Ba₄Bi₃O₁₂Pb (R3̄) was studied in r2SCAN+rVV10, where its width of the transparency window above the lowest plasmon equals 0.80 eV, its hyperbolic bandwidth equals 0.00 eV, its chroma in the L*a*b* color space equals 19, its CIE L* equals 32, its a* value equals -2 and its yellowness (b*) equals -19.